SiO2 [P6322], +1.2% biaxial strain in the (0001) plane
functional: PBE
lowest ω$_{opt}$(Γ) (< 0 if imaginary): -49.40 cm^-1

ordered Si$_{0.5}$Ge$_{0.5}$ [#187], +1.6% [11$\bar{2}$0] uniaxial strain
functional: Tersoff (force field)
lowest ω$_{opt}$(Γ) (< 0 if imaginary): 83.13 cm^-1

ZrTaCN [#123]
functional: r2SCAN
lowest ω$_{opt}$(Γ) (< 0 if imaginary): 172.6 cm^-1

HfTe3, sheet
functional: MACE-MPA-0 (machine-learned potential)
lowest ω$_{opt}$(Γ) (< 0 if imaginary): 27.33 cm^-1

wurtzite HgTe [P63mc], -0.75% biaxial strain in the (11-20) plane
functional: Stillinger-Weber (force field)
lowest ω$_{opt}$(Γ) (< 0 if imaginary): 37.56 cm^-1

ordered Al$_{0.5}$In$_{0.5}$N [#166]
functional: PBEsol
lowest ω$_{opt}$(Γ) (< 0 if imaginary): 184.3 cm^-1

YGa$_{2}$AlN$_{4}$ [#160]
functional: SevenNet-l3i5 (machine-learned potential)
lowest ω$_{opt}$(Γ) (< 0 if imaginary): 43.20 cm^-1

FeAu$_{2}$CdZn$_{4}$ [#166]
functional: PET-OMat-S (machine-learned potential)
lowest ω$_{opt}$(Γ) (< 0 if imaginary): 37.16 cm^-1

silver(I) nitrite [#44], ε = +2.4% along [100], all other strain components zero
functional: r²SCAN+D3(BJ)
lowest ω$_{opt}$(Γ) (< 0 if imaginary): 43.98 cm^-1

ordered Sn$_{0.5}$Ge$_{0.5}$O$_{2}$ [#119], +2.4% [001] uniaxial strain
functional: PBE
lowest ω$_{opt}$(Γ) (< 0 if imaginary): 139.0 cm^-1

ordered In$_{0.5}$Ga$_{0.5}$P$_{0.5}$As$_{0.5}$ [#25], ε = +2.4% along [010], all other strain components zero
functional: PBE
lowest ω$_{opt}$(Γ) (< 0 if imaginary): 68.38 cm^-1

D022 TiAl3 [I4/mmm], at 4.5 GPa
functional: PBEsol
lowest ω$_{opt}$(Γ) (< 0 if imaginary): 215.2 cm^-1